Calculated properties

Task: estimate the r2SCAN+SOC result for Bi3LaMg3 in R-3.
Answer: spin splitting ΔEVB 0.00 meV, valence-band spin-splitting coefficient α 0.00 eV Å, conduction-band spin splitting Δc 0.00 meV and conduction-band spin-splitting coefficient α 0.00 eV Å

Q: What does r2SCAN+SOC give for B4Ba2S13Sr5 in C2/c?
A: The spin splitting ΔEVB is 0.00 meV, the valence-band spin-splitting coefficient α is 0.00 eV Å, the conduction-band spin splitting Δc is 0.00 meV and the conduction-band spin-splitting coefficient α is 0.00 eV Å.

Task: estimate the r2SCAN+SOC result for cubic CsClO4 in F-43m.
Answer: spin splitting ΔEVB 0.00 meV and conduction-band spin splitting Δc 0.00 meV

Q: What does r2SCAN+SOC give for CaZn(AsO4)(OH) in P212121?
A: The spin splitting ΔEVB is 1 meV and the conduction-band spin splitting Δc is 0.00 meV.

Task: estimate the r2SCAN+SOC result for Br6K3NaRb2 in C2/m.
Answer: spin splitting ΔEVB 0.00 meV, valence-band spin-splitting coefficient α 0.00 eV Å, conduction-band spin splitting Δc 0.00 meV and conduction-band spin-splitting coefficient α 0.00 eV Å

Q: What does r2SCAN+SOC give for Rb3S6Th2Tl in C2/m?
A: The spin splitting ΔEVB is 0.00 meV, the valence-band spin-splitting coefficient α is 0.00 eV Å, the conduction-band spin splitting Δc is 0.00 meV and the conduction-band spin-splitting coefficient α is 0.00 eV Å.

Task: estimate the r2SCAN+SOC result for AsLaO3 in P2_1/c.
Answer: spin splitting ΔEVB 0.00 meV, valence-band spin-splitting coefficient α 0.00 eV Å, conduction-band spin splitting Δc 0.00 meV and conduction-band spin-splitting coefficient α 0.00 eV Å

Task: estimate the r2SCAN+SOC result for La2S5Th in Pnma.
Answer: spin splitting ΔEVB 0.00 meV, valence-band spin-splitting coefficient α 0.00 eV Å, conduction-band spin splitting Δc 0.00 meV and conduction-band spin-splitting coefficient α 0.00 eV Å